According to r²SCAN, the (210) surface of AgBF4 (Pnma) (ending in F over F, F and AgBF) has a γ_surf of 0.20 J/m2.
According to r2SCAN+rVV10, a (101)-oriented CuAuAl2Te4 surface (I-4, tetragonal) (outermost layer Cu, subsurface Te, from the bulk band edges) has an electron affinity (EA) of 3.66 eV.
At the HSE level, the (11-1) face of Ni2P2O7 (nickel diphosphate) (C2/m, monoclinic) (outermost layer half a layer of O, subsurface half a layer of O and P, from the bulk band edges) shows a valence band maximum below the vacuum level of 10.37 eV.
At the r²SCAN level, a random solid solution of MoC1−xPx (x = 0.767) (P-6m2, hexagonal) shows an E_f of -0.46 eV/atom.
According to r2SCAN with HSE06 band edges, an O monovacancy in Rb2Li2SiO4 (P-1, triclinic) (2i site at (0.23, 0.21, 0.9), under the growth conditions most favorable for the defect) (remark: further charges may be stable) has a midgap formation energy of 0.90 eV.
At the r2SCAN with HSE06 band edges level, an O monovacancy in CrVO4-type indium orthophosphate (8f site at (0, 0.25, 0.06), most favorable growth conditions for the defect) (remark: further charges may be stable) shows a midgap formation energy of 1.06 eV.
According to HSE, BaOs2F12 (P-1, triclinic) has a calculated bandgap in the monolayer limit of 3.76 eV.
At the r2SCAN+U level, a (001)-oriented double perovskite Ca2MnWO6 surface (outermost layer O, subsurface O and MnW, from the bulk band edges) shows a valence band maximum below the vacuum level of 5.36 eV.